Q: What does r2SCAN give for an O atom (bonded to 4 In at 2.09 to 2.27 Å) in a-InZnO (In:Zn = 2:1) (non-defective cell, melt-quench realization 8) (remark: such values missed their lab check; a learned potential made the glass)?
A: The ¹⁷O quadrupolar coupling constant C_Q is -1.67 MHz and the EFG asymmetry parameter η is 0.47.

Task: estimate the PBE0-D3(BJ)//ωB97X-D3(BJ) result for the gas-phase protolysis MoH2(EtCp)2 + HCl → MoH2(EtCp)Cl + EtCpH (EtCpH: 1-ethylcyclopentadiene) (remark: the same calculation in ωB97M-V missed its lab check on activation energies; the saddle lies below the separated products).
Answer: activation enthalpy at 298 K relative to the separated reactants on the singlet surface 92.8 kJ mol⁻¹

Q: What does r2SCAN give for Ca on Ga's site next to Si on Ga's site in wurtzite GaN (P63mc) (in its lowest form at each charge) (remark: not checked against measurements)?
A: The defect relaxation volume for q = 0 is 5.4 Å3, the slope of the defect formation energy versus biaxial strain in the (001) plane (tensile positive) for charge state 0 is -156 meV/%, the strain derivative of the defect formation energy for uniaxial stress along [100] (tensile strain positive), charge state 0, minimum over defect orientations is -80 meV/% and the dE_f/dε for uniaxial stress ∥ [100] (ε > 0 in tension, q = 0, max. over orientations) is -39 meV/%.

Task: estimate the RPBE on r2SCAN geometries result for substitutional Sn on the Hf site in amorphous Hf41Si11N48 (avg. over sites) (remark: not checked against measurements; a learned potential made the glass).
Answer: substitution energy relative to bulk Sn and bulk Hf 3.93 eV

Task: estimate the PBEsol on HSE06 geometries result for interstitial W in zinc-blende GaAs (F-43m) (charge +1, spin 1/2, about C3v symmetry, nucleus: W with 4 Ga at 2.57 to 2.74 Å and 6 As at 2.78 to 2.89 Å, part of the defect and with the most spin) (remark: transition-metal guests' couplings missed their lab check; much of the isotropic part may be the PAW potential's error; the PAW potential made test molecules' isotropic parts too large; the orbital term is left out, and may be large; the isotropic part lacks core polarization).
Answer: tungsten-183 isotropic HFCC -28.9 MHz

Q: What does harmonic transition-state theory on RPBE//rev-vdW-DF2 give for the formation of Al(CH3)2* and H* from AlH(CH3)2* on the Al/Ni-terminated NiAl(110) slab with Cl preadsorbed at an areal density of 7.5 nm⁻² (simulation cell of 0.94 nm² in the surface plane) (remark: the layer rearranges into a higher form than its reference, and a lower one may exist; the saddle has no imaginary mode on a rigid slab; the saddle is mainly another motion than the bond's breaking)?
A: The lg(k_fwd/s⁻¹) at 200 °C is 11.4, the lg(k_fwd/s⁻¹) at 300 °C is 11.7, the lg(k_fwd/s⁻¹) at 400 °C is 11.8 and the common logarithm of the rate constant of the back reaction in s⁻¹ per site, at 300 °C and unit coverages is 9.6.

Task: estimate the rev-vdW-DF2//r2SCAN+rVV10 result for the removal of one surface atom as HfF4(g) on fluorinated monoclinic HfO2(001) at 7.6 bridging F per square nanometre, following adsorption of 1.9 HF per square nanometre (lateral cell area of 1.05 nm²) (remark: not checked against measurements; an upper bound; the starting surface has a lower form).
Answer: energy of removal at the most favourable site found, using surface ligands where any are needed 4.55 eV

Q: What does TASK give for an Al vacancy near the interface of pseudomorphic Al0.25Ga0.75N on GaN(0001) (4.2 Å into the Al0.25Ga0.75N from interface 1, the Ga face, (0001), of GaN against Al0.25Ga0.75N, at a site bonded to 4 N) (remark: one site in one model; one charge is only metastable; the defect moves or rebonds away from this site; a broken-symmetry spin state; the same calculation in HSE06 missed its lab check)?
A: The (+2/+1) charge transition level above the VBM of GaN is -0.23 eV.

Q: What does r2SCAN-D4/SMD//B3LYP-D4 give for the reaction of the F⁻ anion with Si(OH)3–OSi(OH)2F (model compound for SiO2) that cleaves the Si–O linkage in water (3 additional explicit water molecules, 1 M etchant, associative mechanism) (remark: this method missed its lab check; the change with temperature is unreliable)?
A: The common logarithm of the transition-state theory (TST) rate per bond per second in 1 molar etchant at 80 °C is 5.0.

Task: estimate the r2SCAN+rVV10 result for the reaction Cl(g) + H* → HCl(g) (abstraction by a radical) at a surface Si atom on 4H-SiC(0001) with hydrogen surface termination (periodic cell with a 0.98 nm² cross section) (remark: not checked against measurements).
Answer: reaction energy with reactants and products at infinite separation -0.66 eV, energy of the adsorbed products relative to the separated reactants, prior to desorption -0.93 eV and ΔE for desorption of the volatile product 0.27 eV

Q: What does harmonic transition-state theory on RPBE//rev-vdW-DF2 give for the reaction H2* → 2 H* on Ir(111) precovered with 7.8 NH per nm² (1.03 nm² cell) (remark: the layer has a lower arrangement that the search missed; the barrier may be too high, as the path starts above the reactants' lowest state; counts from the reactant's rearranged layer; the top may be too high, as its layer is in a higher form than the reactant's; the saddle is mainly another motion than the bond's breaking)?
A: The log10 of the reactive sticking coefficient at 300 °C, neglecting site blocking by the layer is -5.9.

Task: estimate the RPBE on r2SCAN geometries result for V migration by the interstitial mechanism in TaC (Fm-3m) (remark: not checked against measurements).
Answer: activation energy for migration in three dimensions 0.92 eV and dissolution energy of V at the rate-limiting saddle point (reference: bulk vanadium) 8.50 eV

Task: estimate the r2SCAN result for an O atom (neighbours Zn at 1.94 Å (which has 4 O), In at 2.08 Å (6 O), In at 2.21 Å (6 O), In at 2.28 Å (6 O); 2.69 Å from the defect) at interstitial H (charge -1; as H on metal; nearest metals In at 1.8 Å, Zn at 2.0 Å, Ga at 2.7 Å, In at 2.8 Å and Zn at 2.9 Å) in amorphous multicomponent oxide with In, Ga and Zn cations in a mole ratio of 3:1:2 (remark: not checked against measurements; a learned potential made the glass; usually not the lowest form at this charge; includes a lasting rearrangement of the glass; without the cell's charged background, about 0.2 eV higher per unit of positive charge; with the core hole its sign may differ).
Answer: initial-state contribution to the O 1s binding energy shift from the average over O atoms in the defect-free film -0.45 eV and initial-state ΔBE(O 1s) vs. the same atom without the defect -0.36 eV

Q: What does LAK on r2SCAN geometries give for a Ga atom (bonded to 4 O; 3.15 Å from the defect) at an O vacancy (charge +2; the missing O was bonded to 2 In and 1 Ga; nearest metals In at 2.1 Å, In at 2.7 Å, Ga at 3.0 Å, Ga at 3.0 Å and Ga at 3.2 Å) in a-InGaO (In:Ga = 1:1) (remark: such values missed their lab check; a learned potential made the glass; includes a lasting rearrangement of the glass)?
A: The ⁷¹Ga QCC (C_Q) is 12.9 MHz.

Task: estimate the HSE06 on r2SCAN geometries result for a Ga atom (bonded to 4 O; 3.55 Å from the defect) (the higher in coupling of 2 such) at interstitial H (charge +1; as a hydroxyl; nearest metals Zn at 2.4 Å, In at 2.5 Å, Zn at 2.6 Å, Ga at 2.8 Å and Zn at 3.5 Å) in amorphous In-Ga-Zn oxide (In:Ga:Zn = 1:3:2) (remark: such values missed their lab check; a learned potential made the glass).
Answer: ⁷¹Ga QCC (C_Q) 11.6 MHz

Task: estimate the r2SCAN+rVV10 result for the reaction O-H* + GaBr3 → O-GaBr2* + HBr (first ligand exchange) on β-Ga2O3(010), hydroxylated, terminal OH 5.8 nm⁻², bridging OH 5.8 nm⁻² (1.37 nm² slab cell).
Answer: ZPE contribution to the adsorption energy of the precursor state before reaction 0.02 eV and zero-point energy correction to the reaction energy from the separated reactants to the separated products -0.14 eV

Q: What does PBE0-D3(BJ)//ωB97X-D3(BJ) give for the gas-phase dissociative ionization e⁻ + ScCp2(SH) → ScCp2 + SH⁺ + 2 e⁻ (remark: not checked against measurements)?
A: The thermochemical threshold at 0 K is 14.14 eV.

Q: What does a mean-field microkinetic model on rev-vdW-DF2 (worse than guessing on published processes) give for three-step thermal ALD of Rh on Rh(211) using MeCpRh(CHD), then O2, then H2 (doses: 10 Pa for 2 s then 100 Pa for 10 s then 100 Pa for 10 s, with 5 s purges, chd: 1,3-cyclohexadiene) (remark: this model missed its lab check; every site acts as a step edge in the model; the precursor already loosens a ligand as it lands; the model has no sink for the precursor's carbon, so any that stays limits growth; no sign that the precursor is stable; rests on which adsorbates are assumed to crowd each other; the precursor may go on decomposing, so the real window may end far lower; the film may be impure; by-products leave only because the model's crowding weakens their binding; the window has gaps; near this end, growth that counts as self-limited may still rise with the dose)?
A: The upper edge of the ALD window within the scanned range of 50 to 400 °C is 300 °C.

Task: estimate the r2SCAN result for a Ga atom (bonded to 5 O; to 4 O without the defect; 3.74 Å from the defect) at an O vacancy (charge +2; the missing O was bonded to 2 Ga and 1 Zn; nearest metals Zn at 2.0 Å, Ga at 2.2 Å, Ga at 2.9 Å, Zn at 3.3 Å and Ga at 3.5 Å) in amorphous Ga-Zn oxide (Ga:Zn = 1:1) (remark: such values missed their lab check; a learned potential made the glass).
Answer: ⁷¹Ga QCC (C_Q) -17.9 MHz and EFG asymmetry parameter η 0.69

Task: estimate the RPBE result for a Si dangling bond (backed by three Si, a centre of the Pb family) near the interface of Si2N2O on Si(001) (0.8 Å into the Si from interface 1, total charge 0, reaction: Si• + HF → Si-F + H) (remark: one path at one site in one model; an end point may not be fully relaxed; not checked against measurements).
Answer: energy of the separated products relative to the separated reactants 0.97 eV

Task: estimate the r2SCAN ΔSCF result for the nearest metal to an H on metal at an O vacancy holding one H (charge -1; with two electrons trapped on metals) in amorphous In-Ga-Zn oxide (In:Ga:Zn = 4:2:3) (remark: not checked against measurements; a learned potential made the glass; without the cell's charged background, about 0.2 eV higher per unit of positive charge; most sites may ionize in a larger cell; some sites include a lasting rearrangement of the glass; most sites are probably less stable than at charge +1).
Answer: average In 3d binding energy shift for 6 sites occupied by In, with respect to the In average in the defect-free film 0.13 eV, lowest In 3d chemical shift from the mean indium binding energy in the defect-free film (6 sites where the atom is indium) -0.28 eV and ΔBE(In 3d) relative to the In mean in the defect-free film (max of 6 In sites) 0.53 eV

Q: What does PBEsol on r2SCAN geometries give for interstitial platinum (Pt(i)) diffusion in TaN (tantalum nitride) (No. 187) (remark: not checked against measurements)?
A: The energy of the true interstitial relative to the lowest-energy configuration, in which it occupies a host site is 1.13 eV.

Task: estimate the HSE06 on r2SCAN geometries result for an O atom (bonded to 2 In and 1 Zn; 3.72 Å from the defect) at interstitial H (charge +1; as a hydroxyl; nearest metals Zn at 2.5 Å, Zn at 2.6 Å, Ga at 3.3 Å, Zn at 3.4 Å and In at 3.4 Å) in low-density amorphous InGaZnO4 (5.24 g/cm³) (remark: such values missed their lab check; a learned potential made the glass; includes a lasting rearrangement of the glass; the sign means little, as η is near 1).
Answer: ¹⁷O quadrupolar coupling constant C_Q 5.66 MHz

Task: estimate the HSE06//r2SCAN+rVV10 result for initially clean rutile GeO2(110) with 8.4 adsorbed HBr molecules per nm² (lateral cell area of 1.07 nm²) (remark: a rebuilt layer, which a real surface needn't reach; sensitive to the slab's thickness).
Answer: E_HOMO of the slab's top half (vs. vacuum level) -7.75 eV and lowest unoccupied eigenvalue of the upper half of the slab, aligned to the vacuum level -3.56 eV